HSEsol gives a tantalum dopant on a selenium site (site 1 of 2) in 3R-GaSe (dopant: Ta, 12.5%) a calculated energy of the lowest unoccupied state relative to the highest occupied state of 0.038 eV, a net spin magnetic moment per cell of 1 μB and a maximum atom-resolved spin moment of 0.768 μB.
AM05 predicts that the neutral lithium interstitial in Ca₆GeO₈ [Fm3̄m] (calculated in a cell of 30 atoms) has a calculated energy of the lowest unoccupied state relative to the highest occupied state of 0.000 eV.
HSE06 gives a copper dopant on a selenium site (site 1 of 2) in epsilon-InSe (1 in every 16 substituted) a calculated energy of the lowest unoccupied state relative to the highest occupied state of 0.000 eV.
DD-RSH-CAM predicts that a neutral vacant oxygen site in YSiO [R3̄m] (calculated in a cell of 24 atoms) has a calculated energy of the lowest unoccupied state relative to the highest occupied state of 0.712 eV.